Computed values

Compound & Space group & System & observed & Theory & Remark & Result \\
\hline
4H-silicon carbide & P6₃mc & silicon-site platinum, 4H phase, 1×10²⁰ cm⁻³ defects on Si h sites, charge state +2, without free-carrier scattering, orientationally averaged & - & PBEsol (partly with r²SCAN force constants) + T-matrix and Boltzmann transport & the same calculation in r2SCAN missed its lab check on dopants that give free carriers; the defect's scattering is probably a little low; from a small supercell, whose images affect the defect strongly & lattice thermal conductivity κ_L at room temperature for a boundary mean free path of 20 nm 24.6 W/(m·K); lattice thermal conductivity κ_L at room temperature for a boundary mean free path of 100 nm 52.0 W/(m·K); lattice thermal conductivity κ_L at room temperature for a boundary mean free path of 1000 nm 80.3 W/(m·K) \\
F at the asymmetric 52.2° grain boundary (3 4̄ 0)/(2 1̄1 10) (Σ75) in fcc Cu & - & lowest-energy decoration found, 4.17 solute atoms per nm² & - & RPBE & not checked against measurements; the solute changed the boundary's structure & mean E_seg per solute from the lowest-energy site in bulk Cu, negative if bound -1.26 eV \\
Ru₂Al₃ & I4/mmm & interstitial nitrogen, p(N₂) = 1 bar, compound formation neglected & - & r²SCAN+rVV10 on rescaled r²SCAN geometries & not checked against measurements & log₁₀ c_eq (dissolved N atoms per host atom, T = 100 °C) -8.5; log₁₀ c_eq (dissolved N atoms per host atom, T = 400 °C) -6.9; log₁₀ c_eq (dissolved N atoms per host atom, T = 800 °C) -6.1 \\
amorphous HfAl2O5 & - & reaction Al-O + H2O → Al-OH + H-O of one molecule with one Al-O bond, at one 1.71 Å bond picked for a low transition state, with the attacked Al bonded to 4 O, and the leaving O to 2 Al and 1 Hf at angles of 123° and 128° to the bond & - & transition-state theory on r²SCAN+rVV10 & not checked against measurements; a learned potential made the glass; other bonds change too; the search is unsure in glasses with a metal; the attacked bond doesn't fully break; no tunnelling or back reaction & decadic logarithm of the rate coefficient in s⁻¹ for a molecule in the site neighbouring the bond at 400 °C 9.7; lg r at 400 °C (reaction frequency r per bond in s⁻¹, gas uptake equilibrated at 1 bar) 4.1; decadic logarithm of the rate coefficient in s⁻¹ for a molecule in the site neighbouring the bond at 900 °C 11.2; lg r at 900 °C (reaction frequency r per bond in s⁻¹, gas uptake equilibrated at 1 bar) 4.3 \\
bare Mo(110) & - & surface Mo atom (bonded to 10 Mo, and to C and Co of the adsorbate; level with the adsorbate-free surface's top heavy atom) beside the adsorbed product of the step CoCp(CO)2 → Co(C5H5)(CO)* + CO*, coverage 0.89 per nm² & - & r²SCAN on r²SCAN+rVV10 geometries & the product may have lower forms & Bader charge on Mo in the ground state 0.26 e; Mo Bader charge (core-hole state, incl. hole charge) -0.21 e \\
amorphous form of InGaZnO₄ & - & O atom (neighbours Ga at 1.77 Å (which has 3 O), Ga at 1.88 Å (5 O), Zn at 2.00 Å (4 O); 3.02 Å from the defect) at an O vacancy (charge +1; the missing O was bonded to 2 Ga and 1 Zn; nearest metals Ga at 1.8 Å, Ga at 1.8 Å, Zn at 2.4 Å, Ga at 3.9 Å and In at 3.9 Å) & - & HSE06 on r²SCAN geometries & not checked against measurements; a learned potential made the glass; this form is never the stable one in HSE06 & isotropic component of the ¹⁷O hyperfine tensor -24.5 MHz; principal ¹⁷O hyperfine coupling constant of smallest magnitude -11.7 MHz; ¹⁷O hyperfine principal value (intermediate in magnitude) -12.0 MHz; ¹⁷O hyperfine tensor eigenvalue of greatest magnitude -49.9 MHz \\
the reaction Ru(dmpd)2* + O* → Ru(dmpd)* + CH3C(CH2)CHC(CH3)CH2O* on Ru(0001) & - & dmpd: 2,4-dimethylpentadienyl & - & r²SCAN+rVV10//rev-vdW-DF2 & this method puts whole depositions too far uphill & reaction energy with each species adsorbed separately -2.49 eV \\
aniline adsorbed on bare monoclinic HfO2(-111) & - & coverage 0.76 × 10¹⁴ cm⁻², molecular state & - & r²SCAN+rVV10 & - & ΔE_ads (negative means binding) -1.79 eV \\
Ge-substituted Pca2₁ ZrO₂, 6.25% of cation sites & - & biaxially strained (-2%) (001) film, single Zr₃₀Ge₂O₆₄ SQS, coherent polarization reversal through the tetragonal structure & - & HSE06 on r²SCAN+rVV10 geometries & not checked against measurements & ferroelectric switching barrier 23.9 meV per formula unit \\
Ta & Im-3m & neutral Ta vacancy & Ta (Im-3m): vacancy formation energy 2.8 eV (monovacancy formation enthalpy, positron annihilation) & r²SCAN & not checked against measurements & defect formation enthalpy ΔH_f 3.07 eV \\
ligand-exchange equilibrium [Ti(OH)₄(H₂O)₂] + H₄SiO₄ ⇌ [Ti(H₃SiO₄)(OH)₃(H₂O)₂] + H₂O in water & - & ligand, in any protonation state: silicate & - & r²SCAN-D4/SMD//B3LYP-D4 with 12 explicit outer waters & not checked against measurements, and ωB97M-V/SMD's mean absolute error on binding constants is 1.8 log units & logarithmic equilibrium constant log K at 25 °C 2.1 \\
wurtzite AlN with La on 33.3% of the cation sites & - & (0001) film at -3% biaxial strain, one quasi-random Al32La16N48 cell, single domain & - & r²SCAN & not checked against measurements; functionals disagree widely & e33 piezoelectric coefficient 0.05 C m⁻² \\